Simulation summary

CsRbSc2O4 (Pm) was studied in DFT-r2SCAN, where its calculated density equals 5.00 g/cm³ and its E_coh per atom equals 5.44 eV per atom.
Within DFT-r2SCAN, LiPd2Si (Fm-3m) is found to have a calculated density of 8.00 g/cm³, an energy above the convex hull of competing phases of -28 meV per atom, an E_coh per atom of 4.29 eV per atom and a density of states at the Fermi level of 0.38 per eV per atom.
Within DFT-r2SCAN, LaTiNbO6 (R3) is found to have a calculated density of 5.25 g/cm³, an energy above the convex hull of competing phases of 114 meV per atom and an E_coh per atom of 6.85 eV per atom.
Within r2SCAN+rVV10, Na2PdCl5 (C2/m) is found to have a calculated density of 2.76 g/cm³, an E_coh per atom of 3.04 eV per atom and a density of states at the Fermi level of 0.07 per eV per atom.
Within DFT-r2SCAN, xenotime-type LuAsO4 is found to have a calculated density of 6.91 g/cm³, an energy above the convex hull of competing phases of -207 meV per atom and an E_coh per atom of 5.67 eV per atom.
Within r2SCAN+rVV10, Tl2Ba3I8 (P1) is found to have a calculated density of 5.44 g/cm³, an energy above the convex hull of competing phases of 32 meV per atom and an E_coh per atom of 3.41 eV per atom.
ThMgNi2Bi2 (P-4m2) was studied in r2SCAN+rVV10, where its calculated density equals 9.70 g/cm³, its energy above the convex hull of competing phases equals 108 meV per atom, its E_coh per atom equals 4.24 eV per atom and its density of states at the Fermi level equals 0.04 per eV per atom.
Within r2SCAN+rVV10, YHg3 (P6_3/mmc) is found to have a calculated density of 12.55 g/cm³, an energy above the convex hull of competing phases of -59 meV per atom, an E_coh per atom of 2.11 eV per atom and a density of states at the Fermi level of 0.45 per eV per atom.